Relaxed structures from a DFT study of the etch step (*O)3Si(NH2) + HF(g) + H2O(g) → (*O)2SiF(NH2) + *OH + H2O(g) (HF breaking the Si-O back bond, with H2O as the proton's relay) on α-cristobalite SiO2(101) with 4.9 NH2 per nm²

They can include metastable forms, forms that only their symmetry keeps from distorting, and reference structures, such as a clean host or a free molecule. Many lattices were held, and may come from another functional. Learned potentials proposed many of the starting structures, and made any amorphous part.

A slab (1 F, 27 H, 8 N, 57 O and 32 Si atoms), relaxed in r2SCAN+rVV10 with the first 40 atoms held:
125
Lattice="12.8567 0 0 -2.0524 12.6918 0 0 0 25" pbc="T T F"
H 7.08 2.814 6
H 3.353 5.987 6
H -0.375 9.16 6
H 8.755 12.333 6
H 1.73 0.184 6.474
H 10.859 3.357 6.474
H 7.132 6.53 6.474
H 3.405 9.703 6.474
O 5.86 1.102 7.332
O 2.133 4.275 7.332
O 11.262 7.448 7.332
O 7.535 10.621 7.332
Si 6.589 2.542 7.355
Si 2.862 5.715 7.355
Si -0.866 8.888 7.355
Si 8.264 12.061 7.355
Si 2.254 0.295 7.843
O 9.267 0.518 7.774
Si 11.383 3.467 7.843
O 5.539 3.691 7.774
Si 7.656 6.64 7.843
O 1.812 6.864 7.774
Si 3.929 9.813 7.843
O 10.941 10.037 7.774
O 0 2.816 7.898
O 9.129 5.989 7.898
O 5.402 9.162 7.898
O 1.675 12.335 7.898
Si 5.232 0.017 8.345
O 2.383 1.84 8.29
Si 1.505 3.19 8.345
O 11.512 5.013 8.29
Si 10.634 6.363 8.345
O 7.785 8.186 8.29
Si 6.907 9.536 8.345
O 4.058 11.358 8.29
O 7.806 2.577 8.414
O 4.078 5.75 8.414
O 0.351 8.923 8.414
O 9.481 12.096 8.414
Si 9.103 1.721 8.847
O 10.41 2.672 8.869
Si 5.377 4.893 8.851
O 6.682 5.847 8.867
Si 1.649 8.066 8.852
O 2.956 9.018 8.868
Si 10.778 11.238 8.852
O -0.773 12.191 8.868
O 5.281 0.645 9.828
O 1.54 3.813 9.832
O 10.671 7.007 9.822
O 6.954 10.165 9.827
O 5.17 4.324 10.347
O 8.889 1.158 10.35
O 1.436 7.506 10.353
O 10.562 10.675 10.352
Si 4.649 0.426 11.292
O 0.123 2.179 11.328
Si 0.928 3.586 11.305
O 9.281 5.354 11.31
Si 10.063 6.771 11.292
O 5.542 8.547 11.345
Si 6.349 9.946 11.3
O 1.816 11.701 11.317
O 3.65 1.646 11.613
O -0.084 4.801 11.635
O 9.038 7.971 11.64
O 5.364 11.186 11.621
Si 9.46 1.352 11.846
Si 5.726 4.498 11.857
Si 1.999 7.68 11.861
Si -1.725 10.844 11.858
O 10.913 0.678 11.994
O 7.202 3.853 11.984
O 3.474 7.035 11.974
O -0.251 10.201 11.968
O 9.568 2.898 12.304
O 5.842 6.057 12.286
O 2.111 9.232 12.307
O -1.628 12.397 12.305
O 5.834 0.432 12.399
Si 12.441 1.087 12.395
O 2.109 3.591 12.407
Si 8.717 4.284 12.387
O 11.255 6.788 12.382
Si 4.993 7.432 12.388
O 7.538 9.968 12.394
Si 1.264 10.615 12.388
Si 3.432 2.738 12.807
Si -0.292 5.922 12.794
Si 8.843 9.092 12.801
Si 5.096 12.271 12.789
O 8.43 0.606 12.884
O 4.731 3.715 12.861
O 1.009 6.888 12.872
O 10.148 10.051 12.876
N -0.212 1.748 13.949
N 8.918 4.951 13.943
N 1.462 11.292 13.937
H 8.763 5.952 14.05
N 5.201 8.075 13.957
H -0.393 2.739 14.095
H 4.927 9.047 14.09
H 1.26 12.283 14.058
H 8.054 1.686 14.292
N 3.195 1.983 14.299
N -0.557 5.178 14.306
N 8.581 8.354 14.313
N 4.857 11.547 14.304
H 11.324 5.102 14.576
H 7.607 8.247 14.577
H 2.253 1.949 14.664
H 8.465 4.444 14.694
H 4.87 7.519 14.735
H 1.155 10.769 14.745
H 3.93 11.621 14.704
H 12.389 1.206 14.762
H 3.917 1.95 15.007
H 5.58 11.538 15.005
O 7.843 2.197 15.104
H 0.028 5.434 15.087
H 9.161 8.604 15.098
H 6.436 1.775 15.674
H 8.542 1.968 15.726
F 5.598 1.514 16.072

A slab (1 F, 25 H, 8 N, 56 O and 32 Si atoms), relaxed in r2SCAN+rVV10 with the first 40 atoms held:
122
Lattice="12.8567 0 0 -2.0524 12.6918 0 0 0 25" pbc="T T F"
H 7.08 2.814 6
H 3.353 5.987 6
H -0.375 9.16 6
H 8.755 12.333 6
H 1.73 0.184 6.474
H 10.859 3.357 6.474
H 7.132 6.53 6.474
H 3.405 9.703 6.474
O 5.86 1.102 7.332
O 2.133 4.275 7.332
O 11.262 7.448 7.332
O 7.535 10.621 7.332
Si 6.589 2.542 7.355
Si 2.862 5.715 7.355
Si -0.866 8.888 7.355
Si 8.264 12.061 7.355
Si 2.254 0.295 7.843
O 9.267 0.518 7.774
Si 11.383 3.467 7.843
O 5.539 3.691 7.774
Si 7.656 6.64 7.843
O 1.812 6.864 7.774
Si 3.929 9.813 7.843
O 10.941 10.037 7.774
O 0 2.816 7.898
O 9.129 5.989 7.898
O 5.402 9.162 7.898
O 1.675 12.335 7.898
Si 5.232 0.017 8.345
O 2.383 1.84 8.29
Si 1.505 3.19 8.345
O 11.512 5.013 8.29
Si 10.634 6.363 8.345
O 7.785 8.186 8.29
Si 6.907 9.536 8.345
O 4.058 11.358 8.29
O 7.806 2.577 8.414
O 4.078 5.75 8.414
O 0.351 8.923 8.414
O 9.481 12.096 8.414
Si 1.649 8.068 8.849
Si 9.102 1.718 8.853
O 10.408 2.672 8.865
Si 5.378 4.893 8.85
O 6.683 5.844 8.866
O 2.956 9.017 8.868
Si 10.78 11.239 8.852
O -0.77 12.192 8.868
O 5.264 0.661 9.823
O 1.531 3.824 9.826
O 10.674 7.001 9.823
O 6.929 10.166 9.827
O 5.173 4.32 10.349
O 8.896 1.154 10.353
O 1.431 7.516 10.353
O 10.589 10.678 10.356
Si 4.628 0.493 11.285
O 0.086 2.205 11.32
Si 0.89 3.61 11.285
O 9.207 5.433 11.338
Si 10.051 6.814 11.293
O 5.734 8.333 11.291
Si 6.328 9.851 11.287
O 1.934 11.712 11.425
O 3.484 1.617 11.524
O -0.118 4.829 11.599
O 9.07 8.051 11.609
O 5.144 10.892 11.61
Si 9.454 1.391 11.85
Si 5.718 4.42 11.869
O 3.495 7.036 11.928
Si 2.014 7.672 11.853
Si -1.71 10.881 11.862
O 10.891 0.684 12.035
O 7.205 3.795 11.984
O -0.222 10.265 11.995
O 9.632 2.963 12.199
O 2.117 9.216 12.334
O -1.623 12.439 12.285
O 5.771 0.79 12.388
Si 12.419 1.112 12.395
O 2.07 3.625 12.395
Si 8.713 4.288 12.368
O 5.809 5.943 12.402
O 11.248 6.813 12.382
Si 5.028 7.356 12.365
O 7.514 9.985 12.388
Si 1.304 10.615 12.43
H 4.952 11.031 12.566
Si 3.358 2.7 12.737
O 4.7 3.604 12.825
Si -0.301 5.935 12.776
Si 8.842 9.145 12.788
O 8.422 0.731 12.911
O 1.023 6.873 12.861
O 10.15 10.104 12.881
Si 6.926 0.626 13.475
N 8.906 4.902 13.949
N 5.184 8.055 13.927
N -0.2 1.774 13.952
H 4.789 8.985 14.028
N 1.5 11.247 14.013
H -0.365 2.772 14.069
H 8.715 5.893 14.085
H 1.274 12.237 14.122
N 3.142 1.896 14.23
N 4.65 11.784 14.2
N -0.556 5.172 14.28
N 8.593 8.378 14.291
H 3.68 11.538 14.41
H 2.17 1.808 14.514
F 6.762 1.811 14.531
H 11.324 5.065 14.54
H 7.623 8.296 14.578
H 12.271 1.27 14.739
H 8.501 4.366 14.706
H 4.854 7.482 14.695
H 1.087 10.723 14.774
H 5.283 11.488 14.931
H 3.727 2.185 15.002
H 0.008 5.445 15.069
H 9.199 8.591 15.068

A slab (1 F, 25 H, 8 N, 56 O and 32 Si atoms), relaxed in r2SCAN+rVV10 with the first 40 atoms held:
122
Lattice="12.8567 0 0 -2.0524 12.6918 0 0 0 25" pbc="T T F"
H 7.08 2.814 6
H 3.353 5.987 6
H -0.375 9.16 6
H 8.755 12.333 6
H 1.73 0.184 6.474
H 10.859 3.357 6.474
H 7.132 6.53 6.474
H 3.405 9.703 6.474
O 5.86 1.102 7.332
O 2.133 4.275 7.332
O 11.262 7.448 7.332
O 7.535 10.621 7.332
Si 6.589 2.542 7.355
Si 2.862 5.715 7.355
Si -0.866 8.888 7.355
Si 8.264 12.061 7.355
Si 2.254 0.295 7.843
O 9.267 0.518 7.774
Si 11.383 3.467 7.843
O 5.539 3.691 7.774
Si 7.656 6.64 7.843
O 1.812 6.864 7.774
Si 3.929 9.813 7.843
O 10.941 10.037 7.774
O 0 2.816 7.898
O 9.129 5.989 7.898
O 5.402 9.162 7.898
O 1.675 12.335 7.898
Si 5.232 0.017 8.345
O 2.383 1.84 8.29
Si 1.505 3.19 8.345
O 11.512 5.013 8.29
Si 10.634 6.363 8.345
O 7.785 8.186 8.29
Si 6.907 9.536 8.345
O 4.058 11.358 8.29
O 7.806 2.577 8.414
O 4.078 5.75 8.414
O 0.351 8.923 8.414
O 9.481 12.096 8.414
Si 1.65 8.068 8.849
Si 9.102 1.718 8.852
O 10.408 2.672 8.866
Si 5.378 4.893 8.851
O 6.683 5.844 8.867
O 2.956 9.017 8.868
Si 10.78 11.239 8.851
O -0.771 12.192 8.868
O 5.264 0.661 9.823
O 1.531 3.823 9.827
O 10.675 7.001 9.823
O 6.929 10.165 9.827
O 5.174 4.322 10.35
O 8.895 1.154 10.353
O 1.431 7.516 10.353
O 10.588 10.677 10.356
Si 4.628 0.493 11.286
O 0.085 2.205 11.322
Si 0.89 3.609 11.286
O 9.209 5.431 11.338
Si 10.052 6.812 11.293
O 5.733 8.332 11.292
Si 6.328 9.849 11.288
O 1.934 11.712 11.425
O 3.485 1.617 11.525
O -0.118 4.829 11.601
O 9.069 8.049 11.61
O 5.144 10.891 11.61
Si 9.454 1.389 11.85
Si 5.718 4.421 11.87
O 3.495 7.035 11.928
Si 2.014 7.671 11.853
Si -1.71 10.88 11.861
O 10.891 0.682 12.033
O 7.205 3.797 11.986
O -0.222 10.264 11.994
O 9.631 2.961 12.2
O 2.117 9.216 12.334
O -1.622 12.438 12.285
O 5.771 0.789 12.388
Si 12.419 1.11 12.395
O 2.069 3.624 12.396
Si 8.714 4.287 12.368
O 5.808 5.943 12.405
O 11.248 6.813 12.383
Si 5.027 7.356 12.366
O 7.513 9.983 12.39
Si 1.304 10.614 12.43
H 4.951 11.03 12.565
Si 3.359 2.7 12.738
O 4.7 3.604 12.825
Si -0.301 5.935 12.777
Si 8.842 9.143 12.788
O 8.423 0.728 12.911
O 1.023 6.873 12.862
O 10.151 10.103 12.88
Si 6.927 0.626 13.475
N 8.91 4.903 13.949
N 5.181 8.057 13.928
N -0.203 1.771 13.953
H 4.781 8.984 14.03
N 1.5 11.245 14.012
H -0.37 2.77 14.07
H 8.716 5.893 14.084
H 1.268 12.234 14.124
N 3.143 1.897 14.231
N 4.649 11.787 14.204
N -0.558 5.174 14.281
N 8.595 8.378 14.292
H 3.68 11.54 14.416
H 2.171 1.812 14.519
F 6.764 1.814 14.529
H 11.322 5.068 14.543
H 7.627 8.3 14.585
H 12.268 1.267 14.739
H 8.506 4.366 14.705
H 4.858 7.482 14.696
H 1.089 10.718 14.773
H 5.285 11.489 14.932
H 3.734 2.179 15.001
H 0.012 5.438 15.07
H 9.208 8.584 15.066

A slab (1 F, 25 H, 8 N, 56 O and 32 Si atoms), relaxed in r2SCAN+rVV10 with the first 40 atoms held:
122
Lattice="12.8567 0 0 -2.0524 12.6918 0 0 0 25" pbc="T T F"
H 7.08 2.814 6
H 3.353 5.987 6
H -0.375 9.16 6
H 8.755 12.333 6
H 1.73 0.184 6.474
H 10.859 3.357 6.474
H 7.132 6.53 6.474
H 3.405 9.703 6.474
O 5.86 1.102 7.332
O 2.133 4.275 7.332
O 11.262 7.448 7.332
O 7.535 10.621 7.332
Si 6.589 2.542 7.355
Si 2.862 5.715 7.355
Si -0.866 8.888 7.355
Si 8.264 12.061 7.355
Si 2.254 0.295 7.843
O 9.267 0.518 7.774
Si 11.383 3.467 7.843
O 5.539 3.691 7.774
Si 7.656 6.64 7.843
O 1.812 6.864 7.774
Si 3.929 9.813 7.843
O 10.941 10.037 7.774
O 0 2.816 7.898
O 9.129 5.989 7.898
O 5.402 9.162 7.898
O 1.675 12.335 7.898
Si 5.232 0.017 8.345
O 2.383 1.84 8.29
Si 1.505 3.19 8.345
O 11.512 5.013 8.29
Si 10.634 6.363 8.345
O 7.785 8.186 8.29
Si 6.907 9.536 8.345
O 4.058 11.358 8.29
O 7.806 2.577 8.414
O 4.078 5.75 8.414
O 0.351 8.923 8.414
O 9.481 12.096 8.414
Si 9.103 1.718 8.847
Si 5.374 4.888 8.847
Si 10.768 11.238 8.842
O 10.399 2.684 8.86
O 6.678 5.848 8.868
Si 1.652 8.062 8.851
O 2.955 9.022 8.87
O -0.774 12.182 8.874
O 1.606 3.906 9.785
O 10.692 7.008 9.823
O 6.889 10.166 9.845
O 5.291 0.608 9.856
O 8.943 1.115 10.338
O 5.18 4.263 10.324
O 1.496 7.46 10.346
O 10.463 10.644 10.314
O 1.879 11.55 11.231
Si 4.694 0.287 11.324
O 11.413 0.948 11.265
Si 1.26 3.58 11.319
O 9.527 5.172 11.267
Si 10.2 6.638 11.311
O 0.857 2.023 11.375
O 5.742 8.404 11.408
Si 6.448 9.849 11.362
O -0.234 10.039 11.644
Si 9.872 1.235 11.661
O 7.4 3.75 11.695
O 3.723 1.494 11.761
Si 5.909 4.349 11.766
O 0.073 4.567 11.795
Si 2.108 7.591 11.838
O 9.118 7.741 11.79
Si -1.696 10.702 11.763
O 3.611 7.015 11.936
O 5.462 10.994 11.937
Si -0.109 1.029 12.186
O 5.978 5.892 12.245
O 9.714 2.708 12.31
O 2.537 3.787 12.283
Si 8.876 4.087 12.278
O 11.442 6.661 12.338
O 2.139 9.156 12.292
O 7.744 9.908 12.333
Si 1.191 10.485 12.251
O -1.534 12.226 12.293
Si 5.149 7.268 12.4
O 5.839 0.171 12.473
H 7.707 11.939 12.682
O 9.487 0.166 12.806
Si 3.647 2.731 12.826
O 5.083 3.481 12.849
Si -0.14 5.798 12.844
O 10.304 9.867 12.845
O 1.18 6.741 12.854
Si 8.963 8.961 12.855
Si 4.689 11.709 13.163
H 3.301 9.816 13.713
N -0.253 1.622 13.777
N 0.937 11.086 13.824
H 12.399 2.611 13.897
N 8.936 4.747 13.855
H 0.148 11.715 13.919
H 8.542 5.674 13.974
N 5.391 7.771 14.012
N 3.937 10.501 14.095
H 5.053 8.698 14.263
H 1.732 11.456 14.324
F 5.471 12.453 14.32
H 12.061 1.084 14.44
N 3.225 2.29 14.405
N -0.44 5.193 14.399
N 8.618 8.473 14.43
H 2.269 1.997 14.569
H 8.636 4.149 14.614
H 7.68 8.162 14.65
H 11.453 5.116 14.696
H 5.151 7.103 14.734
H 3.876 1.779 14.982
H 9.323 8.158 15.075
H 3.767 10.687 15.072
H 0.192 5.367 15.163

A slab (1 F, 27 H, 8 N, 57 O and 32 Si atoms), relaxed in r2SCAN+rVV10 with the first 40 atoms held:
125
Lattice="12.8567 0 0 -2.0524 12.6918 0 0 0 25" pbc="T T F"
H 7.08 2.814 6
H 3.353 5.987 6
H -0.375 9.16 6
H 8.755 12.333 6
H 1.73 0.184 6.474
H 10.859 3.357 6.474
H 7.132 6.53 6.474
H 3.405 9.703 6.474
O 5.86 1.102 7.332
O 2.133 4.275 7.332
O 11.262 7.448 7.332
O 7.535 10.621 7.332
Si 6.589 2.542 7.355
Si 2.862 5.715 7.355
Si -0.866 8.888 7.355
Si 8.264 12.061 7.355
Si 2.254 0.295 7.843
O 9.267 0.518 7.774
Si 11.383 3.467 7.843
O 5.539 3.691 7.774
Si 7.656 6.64 7.843
O 1.812 6.864 7.774
Si 3.929 9.813 7.843
O 10.941 10.037 7.774
O 0 2.816 7.898
O 9.129 5.989 7.898
O 5.402 9.162 7.898
O 1.675 12.335 7.898
Si 5.232 0.017 8.345
O 2.383 1.84 8.29
Si 1.505 3.19 8.345
O 11.512 5.013 8.29
Si 10.634 6.363 8.345
O 7.785 8.186 8.29
Si 6.907 9.536 8.345
O 4.058 11.358 8.29
O 7.806 2.577 8.414
O 4.078 5.75 8.414
O 0.351 8.923 8.414
O 9.481 12.096 8.414
Si 1.649 8.067 8.848
Si 10.78 11.239 8.85
Si 9.101 1.718 8.851
O 10.408 2.67 8.868
Si 5.377 4.893 8.852
O 6.684 5.846 8.868
O 2.956 9.018 8.866
O -0.773 12.194 8.868
O 5.269 0.659 9.82
O 1.516 3.82 9.834
O 10.689 6.997 9.826
O 6.948 10.16 9.834
O 8.877 1.137 10.342
O 1.436 7.488 10.337
O 10.578 10.669 10.348
O 5.179 4.327 10.355
Si 4.672 0.411 11.294
O 0.159 2.144 11.327
Si 0.939 3.564 11.317
O 9.373 5.263 11.285
Si 10.091 6.71 11.289
O 5.571 8.498 11.326
Si 6.34 9.917 11.306
O 1.849 11.684 11.316
O 3.649 1.609 11.646
O 9.025 7.879 11.635
O -0.083 4.742 11.737
O 5.321 11.112 11.664
Si 9.465 1.292 11.842
Si 2.013 7.671 11.839
O 10.936 0.637 11.925
Si 5.734 4.499 11.865
O 3.479 7.003 11.945
Si -1.695 10.824 11.851
O 7.213 3.862 12
O -0.226 10.181 11.963
O 9.591 2.845 12.278
O 5.839 6.046 12.321
O 2.149 9.222 12.264
O -1.6 12.371 12.316
O 5.881 0.444 12.366
Si 12.444 1.046 12.371
O 2.14 3.587 12.396
Si 8.743 4.228 12.365
O 11.259 6.785 12.399
Si 4.984 7.423 12.39
O 7.548 9.927 12.395
Si 1.294 10.596 12.39
Si 8.862 9.05 12.732
Si 3.453 2.729 12.807
Si -0.286 5.928 12.827
O 1.011 6.897 12.843
O 10.147 10.018 12.834
Si 5.116 12.254 12.805
O 8.486 0.508 12.871
O 4.754 3.694 12.873
N -0.263 1.698 13.947
N 8.82 4.971 13.907
N 5.156 8.098 13.943
N 1.494 11.238 13.95
H 12.136 2.592 14.101
H 8.316 7.293 14.129
H 4.99 9.095 14.056
H 1.316 12.234 14.058
N 3.206 2.006 14.325
H 9.759 5.072 14.285
N 8.696 8.235 14.272
N 4.844 11.522 14.32
N -0.633 5.269 14.365
H 3.858 11.372 14.533
H 2.244 1.898 14.624
H 8.221 4.571 14.619
H 12.374 1.075 14.713
H 4.772 7.596 14.731
H 1.02 10.725 14.695
H 0.126 4.775 14.818
H 9.916 7.962 14.923
H 8.067 8.708 14.915
H 11.85 5.968 15.006
H 3.826 2.2 15.094
H 5.335 11.883 15.124
F 10.805 7.694 15.434
H -0.854 8.979 15.601
O -0.197 9.653 15.858
H -0.041 9.485 16.79

A slab (1 F, 27 H, 8 N, 57 O and 32 Si atoms), relaxed in r2SCAN+rVV10 with the first 40 atoms held:
125
Lattice="12.8567 0 0 -2.0524 12.6918 0 0 0 25" pbc="T T F"
H 7.08 2.814 6
H 3.353 5.987 6
H -0.375 9.16 6
H 8.755 12.333 6
H 1.73 0.184 6.474
H 10.859 3.357 6.474
H 7.132 6.53 6.474
H 3.405 9.703 6.474
O 5.86 1.102 7.332
O 2.133 4.275 7.332
O 11.262 7.448 7.332
O 7.535 10.621 7.332
Si 6.589 2.542 7.355
Si 2.862 5.715 7.355
Si -0.866 8.888 7.355
Si 8.264 12.061 7.355
Si 2.254 0.295 7.843
O 9.267 0.518 7.774
Si 11.383 3.467 7.843
O 5.539 3.691 7.774
Si 7.656 6.64 7.843
O 1.812 6.864 7.774
Si 3.929 9.813 7.843
O 10.941 10.037 7.774
O 0 2.816 7.898
O 9.129 5.989 7.898
O 5.402 9.162 7.898
O 1.675 12.335 7.898
Si 5.232 0.017 8.345
O 2.383 1.84 8.29
Si 1.505 3.19 8.345
O 11.512 5.013 8.29
Si 10.634 6.363 8.345
O 7.785 8.186 8.29
Si 6.907 9.536 8.345
O 4.058 11.358 8.29
O 7.806 2.577 8.414
O 4.078 5.75 8.414
O 0.351 8.923 8.414
O 9.481 12.096 8.414
Si 5.374 4.89 8.849
Si 10.78 11.242 8.849
Si 9.102 1.718 8.853
O 10.408 2.672 8.866
O 6.68 5.845 8.869
Si 1.653 8.066 8.85
O 2.956 9.022 8.866
O -0.771 12.192 8.868
O 5.277 0.657 9.822
O 1.541 3.828 9.825
O 10.645 6.979 9.841
O 6.949 10.186 9.819
O 8.893 1.126 10.342
O 5.144 4.305 10.336
O 1.469 7.498 10.349
O 10.584 10.679 10.354
Si 4.683 0.428 11.298
O 0.16 2.187 11.326
Si 0.952 3.599 11.306
Si 10.099 6.721 11.336
O 5.607 8.506 11.31
Si 6.337 9.945 11.283
O 1.854 11.701 11.328
O 9.356 5.297 11.411
O 3.657 1.623 11.64
O 5.295 11.117 11.644
O -0.043 4.809 11.679
O 9.046 7.906 11.711
Si 9.477 1.299 11.843
Si 5.75 4.462 11.828
Si -1.681 10.868 11.85
O 10.954 0.65 11.938
O 7.211 3.785 11.89
Si 2.044 7.681 11.852
O 3.523 7.044 11.984
O -0.22 10.207 11.973
O 5.881 6.02 12.244
O 9.587 2.846 12.278
O 2.157 9.238 12.279
O -1.578 12.415 12.301
O 5.885 0.453 12.378
Si 12.456 1.09 12.377
O 2.155 3.613 12.385
Si 8.695 4.202 12.413
O 11.305 6.814 12.401
Si 5.057 7.403 12.363
O 7.558 9.992 12.356
Si 1.303 10.608 12.388
Si 8.87 9.137 12.724
Si 3.459 2.744 12.801
Si -0.252 5.939 12.832
Si 5.123 12.256 12.796
O 8.5 0.494 12.861
O 4.768 3.701 12.871
O 1.058 6.902 12.862
O 10.165 10.075 12.853
N -0.234 1.754 13.941
N 5.351 8.04 13.929
N 8.576 4.833 13.969
N 1.511 11.254 13.954
H 12.283 2.706 14.067
H 5.103 9.016 14.085
H 1.322 12.247 14.08
N 3.199 2.005 14.313
N -0.559 5.235 14.344
N 8.556 8.463 14.337
N 4.877 11.505 14.309
H 9.283 5.414 14.416
H 7.581 8.127 14.37
H 3.896 11.362 14.54
H 2.225 1.917 14.586
H 12.321 1.185 14.722
H 8.047 4.322 14.661
H 5.036 7.485 14.715
H 9.264 7.628 14.688
H 1.122 10.734 14.73
H 0.238 5.015 14.926
H 11.579 5.72 14.886
H 3.783 2.256 15.096
H 8.684 9.149 15.089
H 5.381 11.867 15.105
F 10.108 6.819 15.306
H 10.314 8.182 16.284
O 10.178 9.1 16.616
H 10.166 9.025 17.573
